First-principles data

1. La3Zn2Ga (space group P4/mmm), Ag substituting for Zn, 1 in 8: MGGAC D(E) averaged from about 0.4 eV below to about 0.4 eV above E$_F$ 0.868 states/eV per atom
2. ZnAlSbTe (space group #160), (11$\bar{2}$0) surface, 4.3 Å thick film: PBEsol CBM depth below vacuum 3.5 eV